DFT results

compound & symmetry & system & functional & remark & result & experimental value \\
\hline
CaMgS₂ & No. 123 & +2.4% biaxial strain parallel to (001) & LC-ωPBE & - & theoretical minimum direct energy gap 8.073 eV & - \\
VFeSb & No. 194 & uniaxial strain ε = -3% along [11̄00] & HISS & - & theoretical band gap E_g 0.00 eV & - \\
hafnium mononitride & No. 189 & - & LDA & - & E_form -1.89 eV per atom & HfN (B1, Fm-3m): formation enthalpy = -88.2 kcal/mol, or -1.91 eV/atom (298 K) \\
In₂GaAl₃P₆ & No. 21 & - & PET-MAD-S 1.6 (machine-learned potential) & - & V/N 22.1 Å³ per atom & - \\
φ-AgIn₂ & - & -3% biaxial strain parallel to (001) & HSE06 & - & theoretical band gap E_g 0.00 eV & unstrained AgIn2 (C16, I4/mcm): band gap = 0 eV (a metal, no gap) \\
ScGe₂NbO₆ & No. 38 & - & LDA & - & V/N 12.8 Å³ per atom & - \\
NiZrO3 & R-3 & +1.5% biaxial strain in the (10-10) plane, other dimensions held & HSE06 & doubtful: the k-points may have missed a band edge, or a crossing of bands & theoretical band gap E_g 4.77 eV & - \\
Li3ClIBr & Cc & - & PET-OMAD-S (machine-learned potential) & - & V/N 25.0 Å³ per atom & - \\